DFT results

- wurtzite gallium nitride, B–Be complex (B_Ga–Beᵢ), charge +1, spin 1/2, about Cs symmetry, nucleus: N with 1 B at 1.64 Å, 1 Be at 1.80 Å and 3 Ga at 2.04 to 2.11 Å, 1.64 Å from the atom with the most spin, mean of 2 alike: PBEsol on HSE06 geometries (remark: this charge is never the stable one) ¹⁴N Fermi contact hyperfine constant 16.8 MHz, ¹⁴N anisotropic hyperfine constant b (A∥ = a + 2b) 2.41 MHz, e²Qq/h (¹⁴N) 1.30 MHz, spin density integrated over the atom's Voronoi cell 0.052 electrons
- Si2N2O [Cmc21], B on Si's site next to P on Si's site, charge +1, spin 1/2, about C1 symmetry, nucleus: N with 1 B at 1.66 Å and 2 Si at 1.81 to 1.82 Å, with the most spin: DD-PBE0 on HSE06 geometries (remark: not fully relaxed) ¹⁴N Fermi contact hyperfine constant 34.0 MHz, ¹⁴N anisotropic hyperfine constant b (A∥ = a + 2b) 39.9 MHz, e²Qq/h (¹⁴N) 4.16 MHz, spin density integrated over the atom's Voronoi cell 0.840 electrons
- wurtzite AlN [P63mc], Ca on Al's site next to Hf on Al's site, charge +1, spin 1/2, about C1 symmetry, nucleus: N with 4 Al at 1.85 to 1.90 Å, 2.78 Å from the atom with the most spin: HSE06 ¹⁴N Fermi contact hyperfine constant 3.44 MHz, ¹⁴N anisotropic hyperfine constant b (A∥ = a + 2b) 3.08 MHz, e²Qq/h (¹⁴N) 0.11 MHz, EFG asymmetry (V_xx − V_yy)/V_zz 0.72, spin density integrated over the atom's Voronoi cell 0.053 electrons, l = 0 projected spin population in the atom's PAW sphere 0.002 electrons
- h-boron nitride [P6₃/mmc], N–N complex (N_B–N_B), at the measured lattice, charge -1, spin 1/2, about C1 symmetry, nucleus: N with 2 N at 1.42 Å, part of the defect and with the most spin: HSE06 (remark: a lower, rearranged state exists) ¹⁴N Fermi contact hyperfine constant 49.5 MHz, ¹⁴N anisotropic hyperfine constant b (A∥ = a + 2b) 35.4 MHz, e²Qq/h (¹⁴N) 5.03 MHz, EFG asymmetry (V_xx − V_yy)/V_zz 0.26, spin density integrated over the atom's Voronoi cell 0.575 electrons, l = 0 projected spin population in the atom's PAW sphere 0.024 electrons